Calculations on YSb3O9 (P21/m, monoclinic) with DFT-r2SCAN yield an rms displacement u_rms of Y along [100] at T = 298 K of 0.057 Å, a square root of the b-axis mean-square displacement of Y at 298 K of 0.060 Å, a square root of the c-axis mean-square displacement (MSD) of Y at 298 K of 0.071 Å, an rms displacement u_rms of Sb along [100] at T = 298 K of 0.053 Å, a square root of the b-axis mean-square displacement of Sb at 298 K of 0.051 Å and a square root of the c-axis mean-square displacement (MSD) of Sb at 298 K of 0.053 Å.
With r2SCAN+rVV10, we obtain for Sr3Sb2 (P-3m1) a theoretical electronic band gap of 0.73 eV.
With r2SCAN with spin–orbit coupling, we obtain for electrons in Ba3Ir2H12 (P-3m1) a peak relaxation-time-normalized power factor at 300 K of 21 ×10¹⁰ W/(m K² s), a peak relaxation-time-normalized power factor at 600 K of 36 ×10¹⁰ W/(m K² s) and a peak relaxation-time-normalized power factor at 900 K of 41 ×10¹⁰ W/(m K² s).
With HSE06 with spin–orbit coupling, we obtain for chalcopyrite MgSnSb2 an intrinsic Seebeck coefficient at 600 K with DOS scattering of -676 μV/K and an intrinsic Seebeck coefficient at 900 K with DOS scattering of -403 μV/K.
Calculations on electrons in Na2CrO4 (Cmcm) with r2SCAN with spin–orbit coupling yield an absolute Seebeck coefficient S(T = 600 K) at doping level N = 1e+18 cm⁻³ of -810 μV/K, an absolute Seebeck coefficient S(T = 600 K) at doping level N = 1e+19 cm⁻³ of -612 μV/K, an absolute Seebeck coefficient S(T = 600 K) at doping level N = 1e+20 cm⁻³ of -414 μV/K and an absolute Seebeck coefficient S(T = 600 K) at doping level N = 1e+21 cm⁻³ of -219 μV/K.
With HSE06 with spin–orbit coupling, we obtain for p-type carriers in Ba2PtHfO6 (Fm-3m, cubic) an absolute Seebeck coefficient S(T = 900 K) at doping level N = 1e+18 cm⁻³ of 813 μV/K, an absolute Seebeck coefficient S(T = 900 K) at doping level N = 1e+19 cm⁻³ of 614 μV/K, an absolute Seebeck coefficient S(T = 900 K) at doping level N = 1e+20 cm⁻³ of 416 μV/K and an absolute Seebeck coefficient S(T = 900 K) at doping level N = 1e+21 cm⁻³ of 219 μV/K.
With r2SCAN+U, we obtain for CrTiWO6 (P42nm, tetragonal) a vibrational Helmholtz free energy at 50 K of 74 meV per atom, a vibrational Helmholtz free energy at 100 K of 73 meV per atom, a vibrational Helmholtz free energy at 200 K of 66 meV per atom, a vibrational Helmholtz free energy at 298 K of 53 meV per atom, a vibrational Helmholtz free energy at 600 K of -22 meV per atom and a vibrational Helmholtz free energy at 1000 K of -177 meV per atom.
With DFT-r2SCAN, we obtain for RbAuTe (Pmma, orthorhombic) a conduction band edge slope dE_c/dT at 300 K with fixed lattice parameters of -0.11 meV/K, a zero-point shift ΔE_CBM excluding lattice expansion of -19 meV and a conduction band edge shift at 300 K (fixed lattice) of -44 meV.
With r2SCAN+U, we obtain for LiU3O8 (Amm2, orthorhombic) (at a temperature of 300 K) a median heat-carrier speed in the least thermally conductive direction of 1.9 km/s and a median heat-carrier lifetime in the least thermally conductive direction of 10 ps.
With r2SCAN with spin–orbit coupling, we obtain for electrons in CaAlSiH (P3m1) (remark: The undoped crystal's own electrons and holes change the coefficient by 10 μV/K or more up to 10¹⁸ per cm³ at 600 K and up to 10¹⁹ at 900 K, and the second set's often at heavier doping and lower temperature too. Those values hang on the gap, and on giving electrons and holes the same relaxation time. r2SCAN usually makes a gap too narrow. HSE06 gives these bands a gap of 0.89 eV) an absolute Seebeck coefficient S(T = 300 K) at doping level N = 1e+18 cm⁻³ of -540 μV/K, an absolute Seebeck coefficient S(T = 300 K) at doping level N = 1e+19 cm⁻³ of -343 μV/K, an absolute Seebeck coefficient S(T = 300 K) at doping level N = 1e+20 cm⁻³ of -155 μV/K and an absolute Seebeck coefficient S(T = 300 K) at doping level N = 1e+21 cm⁻³ of -34 μV/K.
With DFT-r2SCAN, we obtain for ordered Cd0.8Zn0.2Te (R3m, rhombohedral) (remark: signs depend on the cell's orientation) a nonlinear optical coefficient d33 of -85.6 pm/V, a nonlinear optical coefficient d22 of 53.6 pm/V and a nonlinear optical coefficient d31 of 36.5 pm/V.
With DFT-r2SCAN, we obtain for LaMg2Cu9 (P63/mmc, hexagonal) a bulk resistivity at room temperature of 23.0 μΩ cm.